At the DFT-HSE06 level, a cubic WCrFeAl(110) slab [F-43m] (6.2 Å film) (remark: doubtful) shows a workfunction of 4.7 eV. At the DFT-HSE06 level, a D4-ordered silver antimony ditelluride(110) slab (6.0 Å film) shows an IP of 4.5 eV.